Simulation summary

Task: estimate the r²SCAN result for Ti3ON (C2/m).
Answer: enthalpy of formation -1.9 eV atom⁻¹

Q: What does r²SCAN give for Cr5N6 (P63/mcm)?
A: The enthalpy of formation is -0.6 eV atom⁻¹.

Task: estimate the r²SCAN result for NaPd3Sn2 (P6mm).
Answer: enthalpy of formation -0.5 eV atom⁻¹

Task: estimate the HSE06 result for Ag2Te3S (P21/c).
Answer: enthalpy of formation 0.0 eV atom⁻¹

Task: estimate the r²SCAN+rVV10 result for IrSn3S (C2/c).
Answer: enthalpy of formation -0.4 eV atom⁻¹

Task: estimate the r²SCANh result for Ba16Zr12Ti3SiO48 (I4mm).
Answer: enthalpy of formation -3.5 eV atom⁻¹

Task: estimate the r²SCAN result for double perovskite Ba2CaIrO6.
Answer: enthalpy of formation -2.4 eV atom⁻¹

Task: estimate the r²SCAN result for Mg4NiPb (P4/nbm).
Answer: enthalpy of formation 0.0 eV atom⁻¹